formula & space group & case & functional & result \\
\hline
Sn$_2$Cd$_2$MgTe$_5$ & I$\bar{4}$m2, #119 & - & r2SCAN & hole eff. mass (directional harmonic avg.) 0.578 m_e \\
Ti$_4$Zr$_4$Si$_3$Ge & I4mm, #107 & - & r2SCAN & DOS within ~0.4 eV of E$_F$ 0.774 states/eV per atom; maximum zone-centre vibrational frequency of the computational cell 353.7 cm-1; mixing enthalpy with respect to P4/nmm ZrTiSi and P4/nmm ZrTiGe -0.089 meV atom⁻¹ \\
SnGe3C2 & P3m1 & at 5 GPa & HISS & computed bandgap 0.00 eV \\
Pt$_2$TiSe$_4$Te$_2$ & P$\bar{3}$m1, #164 & ε = +2% along [11$\bar{2}$0], all other strain components zero & r2SCAN+rVV10 & magnetization M 0.03 μ_B/atom \\